First-principles data

## amorphous InGaZnO4 (cooled at 270 K/ps), H atom (of a hydroxyl; nearest O at 0.991 and 1.74 Å; its O has Zn at 2.07 Å (which has 4 O), In at 2.17 Å (6 O), In at 2.29 Å (6 O)) at interstitial H (charge -1; as a hydroxyl; nearest metals In at 2.5 Å, In at 2.5 Å, In at 2.8 Å, Zn at 2.8 Å and In at 3.0 Å)
LAK on r2SCAN geometries results
remark: such values missed their lab check, which had only other elements; a learned potential made the glass; metals trap two of the electrons, and in HSE06 such forms are almost never as stable as charge +1
²H quadrupole coupling C_Q (eQV_zz/h): 0.211 MHz
quadrupole asymmetry parameter η: 0.04